Simulation summary

## Ti2HfCN2 (Immm)
PBE results
longest Ti–X distance (X = first-shell neighbor): 2.218 Å

## orthorhombic TiCoNi<sub>2</sub>Al<sub>2</sub> (Amm2, no. 38), uniaxial [010] strain of +1.6%
r2SCAN results
longest Ti–X distance (X = first-shell neighbor): 3.061 Å
mean lateral strain ε<sub>lat</sub>: -0.513 %

## C54-titanium disilicide, biaxial ε<sub>∥</sub> = +2.4%, (001) plane
PBE results
longest Ti–X distance (X = first-shell neighbor): 2.843 Å
strain along the (001) plane normal: -0.748 %

## orthorhombic ordered Hf<sub>0.25</sub>Zr<sub>0.25</sub>Ti<sub>0.5</sub>Si<sub>2</sub> (C222, no. 21)
PBEsol results
longest Ti–X distance (X = first-shell neighbor): 2.879 Å

## monoclinic TiSiC<sub>2</sub> (Cm, no. 8), at a pressure of 2 GPa
PBE results
longest Ti–X distance (X = first-shell neighbor): 2.073 Å
relative change in volume ΔV/V<sub>0</sub>: -1.087 %

## CuCoTiO4 (Imma), -0.5% biaxial strain in the (001) plane
PBEsol results
longest Ti–X distance (X = first-shell neighbor): 1.975 Å
strain along the (001) plane normal: 0.658 %

## monoclinic titanium orthosilicate (C2/m, no. 12), uniaxial [010] strain of +1.5%
r2SCAN results
longest Ti–X distance (X = first-shell neighbor): 1.949 Å
mean lateral strain ε<sub>lat</sub>: -0.404 %

## orthorhombic Bi<sub>2</sub>TiFeO<sub>6</sub> (Amm2, no. 38), biaxial ε<sub>∥</sub> = -3%, (001) plane
PBE results
longest Ti–X distance (X = first-shell neighbor): 1.881 Å
strain along the (001) plane normal: 4.750 %

## orthorhombic TiTaGeSi<sub>3</sub> (C222, no. 21), biaxial ε<sub>∥</sub> = -3%, (010) plane
r2SCAN results
longest Ti–X distance (X = first-shell neighbor): 3.223 Å
strain along the (010) plane normal: 1.229 %

## orthorhombic ordered Zr<sub>0.5</sub>Ti<sub>0.5</sub>O<sub>2</sub> (Cmmm, no. 65), biaxial ε<sub>∥</sub> = -1%, (001) plane
PBEsol results
longest Ti–X distance (X = first-shell neighbor): 1.993 Å
strain along the (001) plane normal: 0.703 %

## HfTi2O6 (C222), at 1 GPa
PBE results
longest Ti–X distance (X = first-shell neighbor): 1.817 Å
relative change in volume ΔV/V<sub>0</sub>: -1.314 %

## orthorhombic titanium monosilicide (Cmmm, no. 65)
PBEsol results
longest Ti–X distance (X = first-shell neighbor): 2.795 Å